The reaction HfCl4 → HfCl3* + Cl* at a full inhibitor layer of aniline (bound by aniline + OH* → C6H6N* + H2O; 4.3 per nm²), less one molecule per cell, on OH-terminated amorphous InGaZnO4 (6.9 OH nm⁻²) (1.16 nm² supercell, gas pressure 10 Pa) was studied in transition-state theory on optB88-vdW//r2SCAN+rVV10 (remark: not checked against measurements; from a constrained structure, not a true saddle; one patch of a glass that a learned potential made; the product can fall back, so it assumes a further step that takes 1 s; the slab has a lower form; with estimated vibrations), where its log10 of the net rate per site in s⁻¹ at 150 °C, for this reaction in the absence of competing ones equals -2.0, its log10 of the net rate per site in s⁻¹ at 250 °C, for this reaction in the absence of competing ones equals -3.6 and its log10 of the net rate per site in s⁻¹ at 350 °C, for this reaction in the absence of competing ones equals -5.2.
Interstitial B (B_i) in quartz (SiO2) in P3_221, trigonal (charge +3, atom: Si with 4 O at 1.56 to 1.74 Å, 2.4 Å from the defect) was studied in HSE06 ΔSCF on r2SCAN geometries (remark: such values missed their lab check; the frozen core may make Si's shifts 10 to 20% too large), where its Si 2p core-level shift (CLS) referenced to the ideal bulk crystal equals 4.14 eV.